the B diffusion step along Si⁰–Si²⁺–O for entry 54 of Si(001)–SiO2 interface model A (Si–Si separation of 2.40 Å, Si–O–Si angle of 148 degrees) was studied in r2SCAN (VASP, relaxed, arrangements: 3), where its energy of formation relative to the atom in the silicon crystal equals 2.18 eV and its E_final − E_initial for the jump equals -0.239 eV.
Within PET-MAD (a learned potential), O/Al/Ti/Al(111) at -1.3% strain is found to have an adsorption energy of atomic oxygen at 1/4 monolayer coverage of -5.25 eV, a ΔE_ads(O, 1/4 → 1/2 ML) of -5.38 eV, an O adsorption energy (θ = 1/2 → 1 ML) of -6.06 eV and a ν_⊥(O) at 1/4 ML of 384 cm⁻¹.
Ga migration along Si²⁺–O–Si³⁺ at the Si(001)/SiO2 interface under -1.2% strain (model B, across site 19, Si–O–Si angle 148°) was studied in HSE06 (VASP, on relaxed structures), where its energy of formation relative to the atom in the silicon crystal equals 2.68 eV and its E_final − E_initial for the jump equals 2.28 eV.
atomic oxygen on the Co(0001) surface following a 3 L O2 exposure at 350 K was studied in kinetic Monte Carlo on BEEF-vdW (Quantum ESPRESSO), where its surface coverage of O atoms equals 0.32 ML.
the Al(OH) insertion step at the H3Si–NH2 bond was studied in OrbMol (a learned potential, on PBE0 structures), where its prereactive complex binding energy equals 27.39 kJ/mol, its barrier to insertion equals 75.34 kJ/mol and its ΔE_r equals -107.42 kJ/mol.
C hop via O–Si⁴⁺–O in a-SiO2 (model B, site 27, θ(Si–O–Si) = 128°, 129°) was studied in PET-MAD (a learned potential), where its E_final − E_initial for the jump equals 1.26 eV and its activation energy for migration equals 1.93 eV.
the AlCl insertion step at the H3Si–NH2 bond was studied in MP2 (Psi4), where its prereactive complex binding energy equals 32.17 kJ/mol, its barrier to insertion equals 62.38 kJ/mol and its ΔE_r equals -120.31 kJ/mol.
Within PET-MAD (a learned potential), O/Pd(111) at -2% strain is found to have an adsorption energy of atomic oxygen at 1/4 monolayer coverage of -2.12 eV, a ΔE_ads(O, 1/4 → 1/2 ML) of -1.37 eV, an O adsorption energy (θ = 1/2 → 1 ML) of 0.114 eV and a ν_⊥(O) at 1/4 ML of 483 cm⁻¹.
Within kinetic Monte Carlo on the mean of r2SCAN and BEEF-vdW, O/Pt(1 ML)/Ir(111) (3 L O2 dosed at 350 K) is found to have a surface coverage of O atoms of 0.00 ML.
Within r2SCAN, the Ru(21-30) GB with O_i at site 1 and O_i at site 2 is found to have a segregation energy per defect of -2.09 eV, an interfacial energy of the grain boundary of -0.316 J/m², a grain boundary expansion of 0.560 Å and a resistance-area product of 0.7484 fΩ m².
an amorphous SiO2 network with one oxygen atom missing and iodine diffusing along Si³⁺-Si³⁺-O (entry #3, Si-Si = 2.32 Å, Si-O-Si = 119°) was studied in r2SCAN (CP2K, relaxed), where its energy of formation relative to the atom in the silicon crystal equals -1.86 eV and its activation energy for migration equals 2.96 eV.
Within PET-MAD (a learned potential), antimony migrating in amorphous SiO2 model C along the 131° Si⁴⁺-O-Si⁴⁺ bridge at site 20 is found to have an E_final − E_initial for the jump of 1.07 eV and an activation energy for migration of 1.42 eV.